Computed values

Formula & Case & Theory & Ba-L bond length in the reactant (L = leaving ligand, bound through O) [Å] & Ba-L bond length in the reactant (L = leaving ligand, bound through N) [Å] & Total Wiberg-Mayer bond order to the dissociating ligand & sum of Bader atomic charges over the leaving ligand in the reactant [e] & Unrelaxed electronic dissociation energy [kJ mol⁻¹] \\
\hline
gas-phase reaction Ba(dmap)2 → Ba(dmap) + dmap & dmap: 1-dimethylamino-2-propoxo & PBE0-D3(BJ) & 2.340 & 2.874 & 0.37 & -0.78 & 452 \\